DFT results

A sheet of PbHgTe2 (space group R3m) (3 layers) was studied in PW91 (remark: doubtful: the gap is so narrow that the bands may be inverted), where its hole effective mass (harmonic mean over directions) equals 0.636 m_0.
A neutral Co-site vacancy in Co4NbTi (space group F-43m) (24-atom cell, chemical potentials of the pure elements) was studied in DFT-PBEsol (remark: doubtful: it includes the strain energy of another functional's geometry), where its defect formation enthalpy ΔHf equals 2.1 eV.
Within DFT-PBE, a neutral Cu-site vacancy in Al4CuIr (space group I422) (24-atom cell, chemical potentials of the pure elements) (remark: doubtful: it includes the strain energy of another functional's geometry) is found to have a defect formation enthalpy ΔHf of 0.9 eV.
Within revTPSS, a two-dimensional (2D) nanosheet of ordered InTe0.5Se0.5 (remark: doubtful) is found to have an E_vac − E_CBM of 4.2 eV.
Within DFT-PBEsol, a (11-20)-oriented NiAs-type chromium(II) telluride surface (space group P6_3/mmc) (film thickness 4.0 Å) is found to have a maximum spin magnetic moment on a single atom of 3.572 Bohr magnetons.
Within DFT-PBE, a neutral Se-on-Mg antisite in kieserite-type MgH2SeO5 (periodic cell with 36 atoms) is found to have a mean outward relaxation of the nearest neighbours around the defect of 0.296 Å and a maximum change in position of a host atom of 0.865 Å.
Within rev-vdW-DF2, a two-dimensional (2D) nanosheet of boron monophosphide (space group P6_3/mmc) (1-layer slab) is found to have an E_vac − E_CBM of 4.3 eV.
ordered Na0.25Li0.75NbN2 (space group R-3m) was studied in DFT-PBEsol, where its density equals 5.125 g/cm3, its average distance from each atom to its closest neighbor equals 2.145 Å, its length of lattice vector a equals 6.160 Å, its cell parameter along the c axis equals 15.61 Å, its average bond length from Na to its 6 closest atoms equals 2.338 Å and its average bond length from Li to its 6 closest atoms equals 2.323 Å.
Within DFT-PBE, a (0 0 1)-oriented Cu2Co3 surface (space group Immm) (film thickness 19.0 Å) is found to have a net spin moment of 1.0 μB/atom.
Within PET-MAD-S 1.6 (machine-learned potential), GaNaTe2 (space group I-42d) is found to have a formation energy from the elements of -0.7 eV atom⁻¹.
A two-dimensional (2D) nanosheet of BiSbSeTe2 was studied in DFT-r2SCAN, where its E_vac − E_CBM equals 4.4 eV.
Within MS2, a Si-for-As substitution (site 2 of 2) in CrAsBr (space group R3m) (6.25% Si doping) is found to have a total spin moment per cell of 33 Bohr magnetons and a maximum spin magnetic moment on a single atom of 2.641 Bohr magnetons.
Within DFT-PBEsol, a neutral Sr-site vacancy in ordered Ca0.75Sr0.25 (space group Pm-3m) (periodic cell with 32 atoms) is found to have an average DOS within approximately ±0.4 eV of the Fermi level of 1.280 states/eV per atom.
Within DFT-r2SCAN, a (11-20)-oriented SnCdSb2 surface (space group R3m) (film thickness 9.3 Å) is found to have an IP of 4.7 eV.
a (1 1 0)-oriented CoRuSi4 surface (space group C2/m) (film thickness 10.7 Å) was studied in DFT-PBEsol, where its average DOS within approximately ±0.2 eV of the Fermi level equals 0.410 states/eV per atom.
Within WC, a two-dimensional (2D) nanosheet of 1T-titanium(IV) selenide (2-layer) is found to have an average DOS within approximately ±0.2 eV of the Fermi level of 0.289 states/eV per atom.